compound & space group & theory & calculated density [g cm⁻³] & energy above the lowest-energy combination of other phases [meV/atom] & cohesive energy per atom [eV/atom] & density of states at the Fermi energy [per eV per atom] \\
\hline
Mn2Ni & Immm & r²SCAN & 7.14 & 2 & 3.90 & 0.53 \\